Simulation summary

CeFe2GeN (Cmcm, no. 63) | DFT (r2SCAN) | volume: 14.9 Å³ per atom